First-principles data

2H-aluminum nitride, Ta_{Al}, charge +1, spin 1/2, about Cs symmetry, nucleus: Al with 4 N at 1.87 to 1.89 Å, 3.22 Å from the atom with the most spin, mean of 2 alike / HSE06 hybrid DFT (remark: the isotropic part lacks core polarization) / isotropic ²⁷Al hyperfine coupling a: 8.16 MHz / axial ²⁷Al hyperfine coupling b (A∥ = a + 2b): 0.94 MHz
theta-alumina, Si_{Al}-Si_{Al} pair, charge -1, spin 1/2, on the Al site with 4 O at a mean 1.77 Å and the Al site with 6 O at a mean 1.93 Å, about Cs symmetry, nucleus: Al with 6 O at 1.82 to 2.05 Å, 4.78 Å from the atom with the most spin / PBEsol on HSE06 geometries (remark: this charge is never the stable one; the isotropic part lacks core polarization) / isotropic ²⁷Al hyperfine coupling a: 43.9 MHz / axial ²⁷Al hyperfine coupling b (A∥ = a + 2b): 1.77 MHz